Calculations on MgCu2Zn2 [R-3m] with DFT-r2SCAN yield a bare intraband plasma frequency ħω_p of 8.48 eV, a minimum unscreened plasma energy over polarizations of 7.36 eV, an energy of the lowest plasmon mode of 12.70 eV, a localized surface plasmon resonance quality factor −ε1/ε2 at 633 nm of 0.07, a solar absorptance αs (opaque) of 27 % and a daylight transmittance of a 10 nm film of 23 %.
With DFT-r2SCAN, we obtain for MgPdPt [No. 6] a bare intraband plasma frequency ħω_p of 5.54 eV, a minimum unscreened plasma energy over polarizations of 4.52 eV, a localized surface plasmon resonance quality factor −ε1/ε2 at 633 nm of 0.67, a solar absorptance αs (opaque) of 33 %, a daylight transmittance of a 10 nm film of 29 % and a width of the energy range where the principal components of Re ε differ in sign of 0.00 eV.
Calculations on Ti2SnN [No. 160] with DFT-r2SCAN yield a bare intraband plasma frequency ħω_p of 4.53 eV, a minimum unscreened plasma energy over polarizations of 2.66 eV, an energy of the lowest plasmon mode of 15.44 eV, a solar absorptance αs (opaque) of 44 %, a daylight transmittance of a 10 nm film of 24 % and a width of the energy range where the principal components of Re ε differ in sign of 0.00 eV.
With r2SCAN+U, we obtain for Ba2CuPtO6 [No. 164] a bare intraband plasma frequency ħω_p of 1.54 eV, a minimum unscreened plasma energy over polarizations of 0.89 eV, an onset of interband transitions of 0.46 eV, a solar absorptance αs (opaque) of 80 %, a daylight transmittance of a 10 nm film of 63 % and a width of the energy range where the principal components of Re ε differ in sign of 0.07 eV.
Calculations on Mo4Rh3Pt2 [No. 12] with DFT-r2SCAN yield a bare intraband plasma frequency ħω_p of 4.80 eV, a minimum unscreened plasma energy over polarizations of 4.26 eV, an energy of the lowest plasmon mode of 12.71 eV, a localized surface plasmon resonance quality factor −ε1/ε2 at 633 nm of 0.15, a solar absorptance αs (opaque) of 30 % and a daylight transmittance of a 10 nm film of 10 %.
With r2SCAN+rVV10, we obtain for La4GeBiTe2 [No. 10] a bare intraband plasma frequency ħω_p of 3.03 eV, a minimum unscreened plasma energy over polarizations of 2.96 eV, an energy of the lowest plasmon mode of 0.83 eV, a transparency bandwidth above the plasmon resonance of 0.14 eV, a solar absorptance αs (opaque) of 65 % and a daylight transmittance of a 10 nm film of 45 %.
With DFT-r2SCAN, we obtain for epsilon-ytterbium sesquisulfide a bare intraband plasma frequency ħω_p of 0.63 eV, an energy of the lowest plasmon mode of 18.04 eV, a solar absorptance αs (opaque) of 79 %, a daylight transmittance of a 10 nm film of 86 % and an interband ε2 averaged over 800–2500 nm of 9.3.
Calculations on La5Bi4Se [No. 71] with r2SCAN+rVV10 yield a bare intraband plasma frequency ħω_p of 2.56 eV, a minimum unscreened plasma energy over polarizations of 2.28 eV, an energy of the lowest plasmon mode of 0.76 eV, a transparency bandwidth above the plasmon resonance of 0.17 eV, a solar absorptance αs (opaque) of 64 % and a daylight transmittance of a 10 nm film of 38 %.
With DFT-r2SCAN, we obtain for TmRuSi [No. 62] a bare intraband plasma frequency ħω_p of 3.10 eV, a minimum unscreened plasma energy over polarizations of 2.12 eV, an energy of the lowest plasmon mode of 18.06 eV, a solar absorptance αs (opaque) of 49 %, a daylight transmittance of a 10 nm film of 27 % and a width of the energy range where the principal components of Re ε differ in sign of 0.00 eV.
With DFT-r2SCAN, we obtain for Sc3Ni4Ga2 [No. 12] a bare intraband plasma frequency ħω_p of 3.61 eV, a minimum unscreened plasma energy over polarizations of 2.59 eV, an energy of the lowest plasmon mode of 13.97 eV, a solar absorptance αs (opaque) of 41 %, a daylight transmittance of a 10 nm film of 26 % and a width of the energy range where the principal components of Re ε differ in sign of 0.00 eV.
Calculations on Y6As5 [No. 12] with r2SCAN+rVV10 yield a bare intraband plasma frequency ħω_p of 2.46 eV, a minimum unscreened plasma energy over polarizations of 2.38 eV, an energy of the lowest plasmon mode of 16.09 eV, a solar absorptance αs (opaque) of 64 %, a daylight transmittance of a 10 nm film of 38 % and a width of the energy range where the principal components of Re ε differ in sign of 0.00 eV.
With DFT-r2SCAN, we obtain for LaPd6Al [No. 123] a bare intraband plasma frequency ħω_p of 3.22 eV, a minimum unscreened plasma energy over polarizations of 3.12 eV, an energy of the lowest plasmon mode of 10.00 eV, a solar absorptance αs (opaque) of 45 %, a daylight transmittance of a 10 nm film of 20 % and a width of the energy range where the principal components of Re ε differ in sign of 0.00 eV.
Calculations on Ti6N [No. 162] with DFT-r2SCAN yield a bare intraband plasma frequency ħω_p of 2.24 eV, a minimum unscreened plasma energy over polarizations of 2.05 eV, an energy of the lowest plasmon mode of 16.61 eV, a solar absorptance αs (opaque) of 43 %, a daylight transmittance of a 10 nm film of 18 % and a width of the energy range where the principal components of Re ε differ in sign of 0.00 eV.
With DFT-r2SCAN, we obtain for Mg4Ag3Au2 [No. 12] a bare intraband plasma frequency ħω_p of 7.61 eV, a minimum unscreened plasma energy over polarizations of 7.09 eV, an energy of the lowest plasmon mode of 7.75 eV, a localized surface plasmon resonance quality factor −ε1/ε2 at 633 nm of 1.2, a solar absorptance αs (opaque) of 17 % and a daylight transmittance of a 10 nm film of 29 %.
With DFT-r2SCAN, we obtain for Pd5PtSb2 [No. 55] a bare intraband plasma frequency ħω_p of 4.03 eV, a minimum unscreened plasma energy over polarizations of 3.96 eV, an energy of the lowest plasmon mode of 14.03 eV, a solar absorptance αs (opaque) of 41 %, a daylight transmittance of a 10 nm film of 14 % and a width of the energy range where the principal components of Re ε differ in sign of 0.00 eV.
Calculations on CaMg2Au2 [I4/mmm] with DFT-r2SCAN yield a bare intraband plasma frequency ħω_p of 6.08 eV, an energy of the lowest plasmon mode of 9.17 eV, a localized surface plasmon resonance quality factor −ε1/ε2 at 633 nm of 1.1, a solar absorptance αs (opaque) of 23 %, a daylight transmittance of a 10 nm film of 35 % and a width of the energy range where the principal components of Re ε differ in sign of 0.00 eV.
Calculations on W2Rh3Zn [No. 123] with DFT-r2SCAN yield a bare intraband plasma frequency ħω_p of 6.29 eV, a minimum unscreened plasma energy over polarizations of 5.52 eV, an energy of the lowest plasmon mode of 13.86 eV, a solar absorptance αs (opaque) of 36 %, a daylight transmittance of a 10 nm film of 13 % and a width of the energy range where the principal components of Re ε differ in sign of 0.00 eV.
Calculations on WCr2Ga [P4/mmm] with DFT-r2SCAN yield a bare intraband plasma frequency ħω_p of 2.72 eV, a minimum unscreened plasma energy over polarizations of 2.13 eV, an energy of the lowest plasmon mode of 21.45 eV, a solar absorptance αs (opaque) of 47 %, a daylight transmittance of a 10 nm film of 13 % and a width of the energy range where the principal components of Re ε differ in sign of 0.00 eV.
With DFT-r2SCAN, we obtain for Sc4Ag [No. 139] a bare intraband plasma frequency ħω_p of 3.19 eV, a minimum unscreened plasma energy over polarizations of 2.54 eV, an energy of the lowest plasmon mode of 12.23 eV, a localized surface plasmon resonance quality factor −ε1/ε2 at 633 nm of 0.06, a solar absorptance αs (opaque) of 46 % and a daylight transmittance of a 10 nm film of 35 %.
Calculations on Ca2IrInN [No. 123] with DFT-r2SCAN yield a bare intraband plasma frequency ħω_p of 5.64 eV, a minimum unscreened plasma energy over polarizations of 5.29 eV, an energy of the lowest plasmon mode of 8.65 eV, a localized surface plasmon resonance quality factor −ε1/ε2 at 633 nm of 0.75, a solar absorptance αs (opaque) of 36 % and a daylight transmittance of a 10 nm film of 39 %.
With DFT-r2SCAN, we obtain for Ir2ZnAl8 [C2/m] a bare intraband plasma frequency ħω_p of 4.15 eV, a minimum unscreened plasma energy over polarizations of 3.70 eV, an energy of the lowest plasmon mode of 18.46 eV, a solar absorptance αs (opaque) of 43 %, a daylight transmittance of a 10 nm film of 17 % and a width of the energy range where the principal components of Re ε differ in sign of 0.00 eV.
Calculations on Sc6InAl5 [No. 71] with DFT-r2SCAN yield a bare intraband plasma frequency ħω_p of 3.39 eV, a minimum unscreened plasma energy over polarizations of 3.30 eV, an energy of the lowest plasmon mode of 14.11 eV, a localized surface plasmon resonance quality factor −ε1/ε2 at 633 nm of 0.10, a solar absorptance αs (opaque) of 43 % and a daylight transmittance of a 10 nm film of 19 %.
With DFT-r2SCAN, we obtain for LuRu [Pm-3m] a bare intraband plasma frequency ħω_p of 7.31 eV, an energy of the lowest plasmon mode of 12.01 eV, a solar absorptance αs (opaque) of 39 %, a daylight transmittance of a 10 nm film of 40 % and an interband ε2 averaged over 800–2500 nm of 6.8.
With DFT-r2SCAN, we obtain for La2Ru2Ga2B [No. 12] a bare intraband plasma frequency ħω_p of 2.95 eV, a minimum unscreened plasma energy over polarizations of 2.38 eV, an energy of the lowest plasmon mode of 13.42 eV, a solar absorptance αs (opaque) of 49 %, a daylight transmittance of a 10 nm film of 27 % and a width of the energy range where the principal components of Re ε differ in sign of 0.00 eV.